First-principles data

Al(EtCp)I adsorbed on Al-terminated NiAl(100)
functional: RPBE//rev-vdW-DF2
remark: the same calculation in rev-vdW-DF2 missed its lab check; an adsorbate's ring lies on the surface, and has nearly left its metal
formation energy (reference phases: Al(s), CH4(g), HI(g), H2(g)): 6.14 eV